crystal; case; functional; remark; ionisation energy [eV]
BiAsSe2Te; sheet; HSE06 hybrid DFT; -; 5.9
ScAsSe2Te; 2D form; r2SCAN meta-GGA; doubtful; 4.7
GeBiSbTe4; sheet, -2% biaxial strain in its plane; WC; doubtful; 4.5
Ga2Te2ClI; 2D form, in-plane εxx = εyy = +0.75%; HSE03; doubtful; 6.6